When a substitutional Co impurity at the Ti site (Co_Ti) in anatase (O2Ti) (charge 0, spin 1/2, about C2v symmetry, nucleus: Ti with 6 O at 1.92 to 2.00 Å, 3.03 Å from the atom with the most spin, mean of 2 alike) is calculated with PBEsol on HSE06 geometries (remark: hardly checked against measurements for such a metal; a lower, rearranged state exists), the ⁴⁷Ti isotropic hyperfine coupling constant is -2.96 MHz and the axial component of the ⁴⁷Ti hyperfine tensor, (A∥ − a_iso)/2 is -0.36 MHz.
When a Ti–Sn defect pair (Ti_Hf–Sn_Hf) in m-HfO2 (charge -1, spin 1/2, about C1 symmetry, nucleus: Ti with 7 O at 2.02 to 2.28 Å, part of the defect and with the most spin) is calculated with HSE (remark: transition-metal guests' couplings missed their lab check; much of the isotropic part may be the PAW potential's error; the orbital term is left out, and may be large), the ⁴⁷Ti isotropic hyperfine coupling constant is 43.2 MHz.
We ran PBEsol on HSE06 geometries on C on O's site next to Ti on Hf's site in HfZrO4 in Pc (polar orthorhombic phase, Hf and Zr in alternate (001) planes, charge +1, spin 1/2, on the O site with 2 Hf and 1 Zr at a mean 2.11 Å, about C1 symmetry, nucleus: Ti with 6 O at 1.96 to 2.33 Å and 1 C at 2.02 Å, part of the defect, 2.02 Å from the atom with the most spin) (remark: transition-metal guests' couplings missed their lab check; this charge is never the stable one; much of the isotropic part may be the PAW potential's error; the orbital term is left out, and may be large) and found that its ⁴⁷Ti isotropic hyperfine coupling constant is 1.07 MHz.
We ran HSE on a H–Al defect pair (H_i–Al_Ti) in tetragonal O3SrTi in I4/mcm (charge +1, spin 1/2, about C1 symmetry, nucleus: Ti with 6 O at 1.84 to 2.17 Å, 2.17 Å from the atom with the most spin) (remark: some of the distortion may be the host's own) and found that its ⁴⁷Ti isotropic hyperfine coupling constant is 0.93 MHz, its axial component of the ⁴⁷Ti hyperfine tensor, (A∥ − a_iso)/2 is -0.32 MHz, its CQ(⁴⁷Ti) is 18.9 MHz, its nuclear quadrupole coupling asymmetry η is 0.45, its net spin within the atom's Voronoi cell is -0.009 electrons and its Nd↑ − Nd↓ in the atom's PAW sphere is -0.009 electrons.